According to PW91, an ultrathin sheet of SnPtSe4 (+3% biaxial strain in its plane) has a calculated smallest direct gap of 1.183 eV.